- F–P bond cleavage in adsorbed PF, leaving F* and P*, on tetragonal MoSi2(112) with Si termination: optB88-vdW//rev-vdW-DF2 (remark: the same calculation in rev-vdW-DF2 missed its lab check) activation barrier from the adsorbed reactant 0.43 eV
- bare (0001) face of cobalt, reaction MoCl5 → MoCl4* + Cl* at a full inhibitor layer of 3-hexyne (bound by hexyne → C6H9* + ½ H2; 3.4 per nm²), less one molecule per cell,, 1.47 nm² supercell, gas pressure 10 Pa: transition-state theory on rev-vdW-DF2//r2SCAN+rVV10 (remark: not checked against measurements; its electronic state is in doubt; no saddle was found; the product can fall back, so it assumes a further step that takes 1 s; the products lie above the transition state; with estimated vibrations) log10 of the net rate per site in s⁻¹, ignoring competing reactions (250 °C) 0.0, log10 of the net rate per site in s⁻¹, ignoring competing reactions (400 °C) 0.0, log10 of the net rate per site in s⁻¹, ignoring competing reactions (550 °C) -0.4
- amorphous SiO2 with 4.1 OH per nm², I atom (bonded to Ti; one of 2 alike) of intact adsorbed TiI4, coverage 0.69 per nm²: r2SCAN ΔSCF on r2SCAN+rVV10 geometries (remark: not checked against measurements; one small patch, and a learned potential made the glass; the surface is metastable, as it has a lower form) core-level I 3d5/2 binding-energy shift (relative to I bonded to Ti in gaseous titanium tetraiodide) -2.01 eV, initial-state part of the I 3d5/2 shift (relative to I bonded to Ti in gaseous titanium tetraiodide) -1.24 eV, final-state (screening) part of the I 3d5/2 shift (relative to I bonded to Ti in gaseous titanium tetraiodide) -0.77 eV
- indium gallium zinc oxide [R3m, no. 160], Cr_In center, ordered host lattice, charge-neutral defect with 3 unpaired electron spins, N_defect = 1 x 10^20 cm^-3: PBEsol (partly with r2SCAN force constants) + T-matrix and Boltzmann transport (remark: the same calculation in r2SCAN missed its lab check; leaves out scattering by the defect's spin or reorientation; the real, disordered material conducts heat much less well) mean phonon-defect scattering rate from the force-constant change alone (0.5 THz) 0.0024 ns⁻¹, mean phonon-defect scattering rate from the force-constant change alone (1 THz) 0.038 ns⁻¹, mean phonon-defect scattering rate from the force-constant change alone (1.5 THz) 0.22 ns⁻¹, mean phonon-defect scattering rate from the force-constant change alone (2 THz) 0.75 ns⁻¹, mean phonon-defect scattering rate from the force-constant change alone (3 THz) 12 ns⁻¹, mean phonon-defect scattering rate from the force-constant change alone (4 THz) 22 ns⁻¹
- dissociation of adsorbed MoF3 into adsorbed MoF2 and F on Mo(321): rev-vdW-DF2 (remark: this method missed its lab check) activation barrier from the adsorbed reactant 0.10 eV
- defect-free Si-O bonding site near the interface of an a-SiO2 film on a-InGaZnO4 (model 2), 2.1 Å into the amorphous SiO2 from interface 1, total charge 0, reaction: Si-O + a free H atom → Si• + H-O: HSE06 hybrid DFT (remark: one path at one site in one model; an end point may not be fully relaxed; a higher saddle may be missing; more than one step, with one saddle converged; the path dips below its start; not checked against measurements) forward barrier 0.84 eV
- perovskite SrTiO3 with 3 Ba for Sr in 4 formula units, lowest arrangement found, (111) film at +2% biaxial strain, space group Pm, pseudocubic axes a ≤ b ≤ c: DFT-LDA (remark: the same calculation in r2SCAN+rVV10 missed its lab check; for one orientation of the dopants; the cell is polar, so this may be a frozen ferroelectric's response; r2SCAN+rVV10 missed a lab check of how strain shifts anatase's soft mode; omits the quantum motion that keeps real SrTiO3 non-polar) soft-mode frequency along a 155 cm-1, soft-mode frequency along b 81 cm-1, soft-mode frequency along c 81 cm-1, soft-mode share of the ionic permittivity along a 0.15, soft-mode share of the ionic permittivity along b 0.12, soft-mode share of the ionic permittivity along c 0.12
- gas-phase ion-pair formation e⁻ + BH2(OtBu) → BH2⁻ + OtBu⁺ (rearranged) + e⁻: B2GP-PLYP-D3(BJ)//ωB97X-D3(BJ) (remark: not checked against measurements; a ground state's spin is unsure) thermochemical threshold energy at 0 K 11.66 eV
- Hf-N bond breaking by aqueous HF etchant on surface-oxidized Hf nitride (surface cluster model Hf(OH)3-NH2), 3 added explicit waters, c(etchant) = 1 mol/L, via initial addition of the new group to the metal: r2SCAN-D4/SMD//B3LYP-D4 (remark: this method missed its lab check; the metal has fewer neighbors than in many solids, so may react far more easily than its film; the metal may hold too few waters; ωB97M-V's barriers on metals are below measured ones) Gibbs energy barrier at 25 °C (largest rise from the reactants or any minimum reached first) 54.6 kJ/mol, log10 of the Eyring rate per bond in s⁻¹ (25 °C, 1 mol/L of etchant) 3.2
- hexafluoroacetylacetone (enol) adsorbed on Ge(100)-(2×1), with one Cl on each dimer atom, coverage 0.78 per nm², intact: r2SCAN+rVV10 deformation energy of the surface 0.00 eV, deformation energy of the adsorbate 0.00 eV, interaction energy of the deformed adsorbate and surface -0.41 eV, nonlocal dispersion term of the adsorption energy -0.30 eV
- zinc-blende SiGe [F-43m], interstitial Mn, an ordered alloy, net spin 5 μB at charge +2 and 4 μB at charge +1: HSE06 hybrid DFT mass-weighted displacement ΔQ between the charge states (+2/+1) 1.36 amu^½ Å, largest displacement of an atom between the charge states (+2/+1) 0.08 Å
- [Cu(C5H7O2)(H2O)4]⁺(aq), octahedral, doublet, ligand bound by 2 carbonyl O; ligand, in any protonation state: acetylacetonate: B3LYP-D4/C-PCM with no outer waters bond length from Cu to the ligand's carbonyl O 1.937 Å, shortest bond length from Cu to water 2.058 Å, longest bond length from Cu to water 2.419 Å